Calculated properties

NiAs-type CuSn; r²SCAN; calculated density 8.14 g cm⁻³; E_compound − E_competing phases 10 meV/atom; atomisation energy per atom 3.54 eV atom⁻¹; electronic DOS g(E_F) 0.31 per eV per atom
Cu6HfSi2 (P4/mmm); r²SCAN; calculated E_g 0.00 eV
Ni2Pt7 (P-31m); r²SCAN; maximum magnetic moment on an individual atom 1.25 Bohr magnetons; saturation magnetic polarisation J_s 0.00 T; absolute spin polarisation at the Fermi level 0.00 %; FM stabilisation energy against the most favourable competing order -21 meV per magnetic atom
Hf5Sn3 (P63/mcm), (10-10)-oriented surface; r²SCAN; adsorption energy of intact CH4 (r²SCAN) -0.12 eV